1. low-cristobalite SiO₂(101) (single-silanol coverage: 4.9 nm⁻²), band of the O-H stretch of OH bonded to Si (one mode per cell) at the reacting site after the step O-HfCl3* + H2O2 → O-HfCl2(OOH)* + HCl (earlier: HfCl4 binds at O-H and loses Cl as HCl), 1.6 nm² cell: DFT (PBEsol) (remark: not checked against measurements; the product may have lower forms) absolute IR intensity A per cell (E-field perpendicular to the surface) 1.5 km/mol
2. bare Mo(110), band of the C-C stretch of C bonded to three C and Ru (mixed with the antisymmetric deformation of CH3 bonded to C; one mode per cell) at the reacting site after the step Ru(dmbd)(CO)3 → Ru(dmbd)(CO)2* + CO* (dmbd = 2,3-dimethylbutadiene), 1.1 nm² cell: rev-vdW-DF2 (remark: not checked against measurements; the product may have lower forms) absolute IR intensity A per cell (E-field perpendicular to the surface) 4.8 km/mol
3. β-Si₃N₄(0001) with surface densities of 6.0 nm⁻² for NH₂ and 6.0 nm⁻² for NH, band of the antisymmetric N-H stretch of weakly hydrogen-bonded NH2 bonded to Si (one mode per cell) at the reacting site after the step N-H* + RuCp2 → N-Ru(C5H5)* + CpH, 1.5 nm² cell: r2SCAN+rVV10 (remark: not checked against measurements; the product may have lower forms) absolute IR intensity A per cell (E-field perpendicular to the surface) 13 km/mol
4. amorphous HfO₂ with a surface OH density of 6.7 nm⁻², band of the symmetric Hf-O stretch of OH bonded to two Hf (mixed with the Hf-O stretch of OH bonded to Hf; one mode per cell) at the reacting site before the step O-H* + MoO2Cl2 → O-MoO2Cl* + HCl, 1.2 nm² cell: r2SCAN+rVV10 (remark: not checked against measurements; one small patch, and a learned potential made the glass; less sure, as it couples to atoms that were held) absolute IR intensity A per cell (E-field perpendicular to the surface) 19 km/mol
5. Ge(100)-(2×1), with one H on each dimer atom, band of the N-C stretch of CH2 bonded to C and N (mixed with the C-C stretch of CH3 bonded to C; the lower in wavenumber of 2 such; one mode per cell) at the reacting site after the step Ge-H* + Hf(NEtMe)4 → Ge-NEtMe* + HfH(NEtMe)3, 1.3 nm² cell: r2SCAN+rVV10 (remark: not checked against measurements; the product may have lower forms) absolute IR intensity A per cell (E-field perpendicular to the surface) 11 km/mol
6. hydrogen-terminated silicon (111) with one hydrogen atom on every surface atom, band of the bend of SiH bonded to three Si (10 modes per cell) at the reacting site before the step Si-H* + Hf(NEtMe)4 → Si-Hf(NEtMe)3* + HNEtMe, 1.2 nm² cell: r2SCAN+rVV10 (remark: not checked against measurements) absolute IR intensity A per cell (E-field perpendicular to the surface) 0.0 km/mol
7. diamond(111), with one H on each top C atom, band of the antisymmetric C-H stretch of CH3 bonded to N (the higher in wavenumber of 2 such; 3 modes per cell) at the reacting site after the step C-H* + Hf(NMe2)4 → C-Hf(NMe2)3* + HNMe2, 0.9 nm² cell: rev-vdW-DF2 (remark: not checked against measurements; the product may have lower forms) absolute IR intensity A per cell (E-field perpendicular to the surface) 7.8 km/mol
8. bare ruthenium (0001) substrate, band of the symmetric C-H stretch of CH3 bonded to C (2 modes per cell) at the reacting site after the step ZnEt* → Zn* + Et* (earlier: ZnEt2 dissociates at its bond to Et), 1.0 nm² cell: DFT (PBEsol) (remark: not checked against measurements; the product may have lower forms) absolute IR intensity A per cell (E-field perpendicular to the surface) 33 km/mol
9. amorphous InGaZnO₄ with a surface OH density of 6.9 nm⁻², band of the antisymmetric Zn-O stretch of O bonded to Hf and two Zn (one mode per cell) at the reacting site before the step O-HfCl3* + H2O → O-HfCl2(OH)* + HCl (earlier: HfCl4 binds at O-H and loses Cl as HCl), 1.2 nm² cell: r2SCAN+rVV10 (remark: not checked against measurements; one small patch, and a learned potential made the glass; other bonds also changed, which the equation doesn't show) absolute IR intensity A per cell (E-field perpendicular to the surface) 1.5 km/mol